Simulation summary

rhombohedral BaIr in R-3m, (11-20) slab, thickness t = 6.5 Å; LDA; magnetic moment 0.00 μ_B/atom
hexagonal Na3Ce2C4O12F in P63/mmc; r2SCAN; magnetic moment 0.09 μ_B/atom
tetragonal Sr2FeO3Br in P4/nmm; r2SCAN+D3(BJ); magnetic moment 0.70 μ_B/atom
rhombohedral VTlF2 in R-3m, (11-20) slab, thickness t = 9.8 Å; HSE06; magnetic moment 0.76 μ_B/atom
CoNi5 in P4/mmm, (101) surface, 4.8 Å film; r2SCAN; magnetic moment 1.00 μ_B/atom
rhombohedral K2MnGeF6 in R-3, (10-10) slab, thickness t = 3.5 Å; HSE12; magnetic moment 0.50 μ_B/atom
cubic MnRhNiAl in F-43m, (110) slab, thickness t = 8.3 Å; vdW-DF-cx; magnetic moment 1.05 μ_B/atom
monoclinic Mn2Ag2AsS6 in C2/m, (110) slab, thickness t = 15.2 Å; PBEsol (remark: not the ground state); magnetic moment 0.48 μ_B/atom
monoclinic Tl2ReBr6 in C2/m, nanosheet, 1-layer-thick film; HSE06 (remark: not the ground state); magnetic moment 0.33 μ_B/atom
orthorhombic Y2Co2Ga in Cmmm; HSE06; magnetic moment 0.39 μ_B/atom
CsReCl6, (11-20) film, about 14 Å thick (on the ordered crystal's own axes), with Br for the outermost Cl; r2SCAN; magnetic moment 0.25 μ_B/atom
orthorhombic RuCo4Ni in Amm2; vdW-DF2; magnetic moment 1.02 μ_B/atom
tetragonal CePd2Si2 in I4/mmm; N12; magnetic moment 0.13 μ_B/atom
cubic TiCo4Au in F-43m; OFR2 (remark: doubtful); magnetic moment 0.85 μ_B/atom
trigonal CrCdO6I in P312; HSE06 (remark: not the ground state); magnetic moment 0.33 μ_B/atom
hexagonal UPdGa in P-62m, (10-10) slab, thickness t = 5.9 Å; PBEsol; magnetic moment 0.95 μ_B/atom